Computed values

FeCoNi [I4mm]
functional: SCAN
remark: doubtful: it includes the strain energy of another functional's geometry
formation energy: -0.1 eV per atom

Ge6SSe3Te2 [C2/m], P = 3 GPa
functional: DFT-r2SCAN
longest distance from Te to its first shell of neighbours: 2.923 Å
change in volume: -5.038 %

SiO2 [Cmce]
functional: HSE06@PBE
calculated band gap: 7.2 eV
observed: SiO2 (phase not stated): band gap = 9.1 eV (298 K)

ReSSe [P-6m2]
functional: r2SCAN+rVV10
density of states within about 0.2 eV of the Fermi level: 0.835 states/eV per atom